1. gas-phase reaction e + AlH2(SH) → SH⁺ + AlH2 + 2e: PBE0-D3(BJ)//ωB97X-D3(BJ) (remark: not checked against measurements) thermodynamic energy threshold E_thr at 0 K 14.36 eV
2. gas-phase dissociative ionization e⁻ + Rh(Me-amd)(CO)2 → Rh(CO)2⁺ + Me-amd + 2 e⁻, Me-amd: N,N'-dimethylacetamidinato: r²SCAN-D4//ωB97X-D3(BJ) (remark: not checked against measurements; a ground state's spin is unsure) thermodynamic energy threshold E_thr at 0 K 11.82 eV
3. gas-phase reaction Ti(NEtMe)4 + H2O → Ti(NEtMe)3(OH) + HNEtMe: transition-state theory on ωB97M-V//PBE0-D3(BJ) (remark: not checked against measurements; the barrier from the reactants' complex may be much higher) log10(k′/s⁻¹), with k′ the pseudo-first-order rate constant at 100 Pa co-reactant and 200 °C 0.2, log10(k′/s⁻¹), with k′ the pseudo-first-order rate constant at 100 Pa co-reactant and 300 °C 0.4, log10(k′/s⁻¹), with k′ the pseudo-first-order rate constant at 100 Pa co-reactant and 400 °C 0.6
4. wurtzite AlN in P63mc, interstitial H, charge +1, C3v symmetry: HSE06 at r²SCAN's lattice bond length r(H–N) in the defect centre 1.008 Å, H···N distance from the defect H atom to the nearest acceptor it points toward 2.56 Å
5. amorphous HfO2 on amorphous SiO2, O vacancy (charge +2; 0.3 Å into the amorphous HfO2 from the interface; nearest its centre are O at 1.5 Å, Hf at 2.0 Å and Si at 2.1 Å) in a stack: PBEsol on HSE06 geometries (remark: atoms' shifts narrowly missed their lab check; one small model of the interface; includes a wider rearrangement of the stack; atoms move off their sites) initial-state O 1s core-level shift (CLS) in binding energy due to the defect for a single atom at 3.4 Å from its centre (lower in value of 2 inequivalent sites there) 0.17 eV, change in O 1s binding energy on introducing the defect (initial-state model, single atom, higher in value of 2 kinds of site 3.4 Å from the defect centre) 1.28 eV, initial-state Hf 4f binding energy shift due to the defect, for a single atom 3.5 Å from the defect centre 0.27 eV, initial-state O 1s binding energy shift due to the defect, for a single atom 3.6 Å from the defect centre 0.58 eV, initial-state Hf 4f binding energy shift due to the defect, for a single atom 3.8 Å from the defect centre 0.30 eV
6. amorphous oxide with a metal composition of In:Ga:Zn = 3:1:2, O atom (bonded to 4 In; 3.47 Å from the defect) at interstitial H (charge +1; as a hydroxyl; nearest metals Zn at 2.2 Å, Ga at 2.5 Å, In at 2.6 Å, In at 2.9 Å and In at 2.9 Å): DFT-r2SCAN (remark: such values missed their lab check; a learned potential made the glass) oxygen-17 quadrupolar coupling C_Q -2.45 MHz, η (EFG) 0.59
7. P21/c monoclinic phase of HfO2 with Be dopants at 6.25% of cation sites and charge-neutralizing O vacancies at 3.12% of sites, σ = 0, single SQS configuration, Hf30Be2O62: r²SCAN+rVV10 (remark: not checked against measurements) average ion-clamped dielectric constant ε∞ 4.41
8. ZrNiGa in P-62m: DFT-r2SCAN (remark: not checked against measurements; the lattice has imaginary phonons at 295 K in one or more functionals) Fermi surface area (both spin channels included) 12.2 Å⁻², vF (Fermi-surface average) 4.24 ×10⁵ m/s, Fermi-level DOS per atom 0.284 states/(eV atom)
9. the reaction I2* → 2 I* on Si-terminated tetragonal WSi2(112): RPBE//rev-vdW-DF2 (remark: not checked against measurements) ΔE_rxn (species adsorbed separately) -1.93 eV
10. an O vacancy near the interface of amorphous Al2O3 on β-Ga2O3(-201), 2.6 Å into the amorphous Al2O3 from interface 2, at a site bonded to 3 Al: TASK (remark: one site in one model; a metastable level in HSE06; the same calculation in HSE06 missed its lab check) Fermi-level position of the +1/0 charge-state crossover above the β-Ga2O3 VBM 3.00 eV
11. Si at the Rh(111)/bcc Ta(110) coincidence interface, areal solute density 1/0.75 nm⁻², commensurate 6:5 surface cells, θ = 19.5°, ε(Ta) = -0.4%, -2.4%: DFT-r2SCAN (remark: not checked against measurements; an idealized interface, with no sites tried inside the Ta; the host has moments that may be an artifact; the conductor would break within itself first) segregation energy E_seg^surf for the Ta free surface exposed by fracture, measured from a substitutional bulk Rh site (< 0 if bound) 0.75 eV
12. amorphous WO3 with 4.1 OH per nm² (a model of tungsten's native oxide), butanethiol adsorbed, 1.46 nm² cell, gas at 10 Pa: transition-state theory on rev-vdW-DF2//r²SCAN+rVV10 (remark: not checked against measurements; one patch of a glass that a learned potential made) log10 of the equilibrium fractional coverage of the molecular (non-dissociated) precursor state at 250 °C, ignoring its reactions -6.0